DFT results

1. titanium aluminide (TiAl) (space group #187), (1,1) superlattice: revPBE isotropically averaged Drude plasma energy 4.686 eV, in-plane Drude plasma frequency 5.144 eV, intraband plasma frequency ω$_{p}$ (E ∥ c) 3.599 eV, ρ × λ (directional average) 7.813 10⁻¹⁶ Ω m², bulk resistivity × MFP, basal plane 6.634 10⁻¹⁶ Ω m², c-axis resistivity–mean free path product 12.12 10⁻¹⁶ Ω m²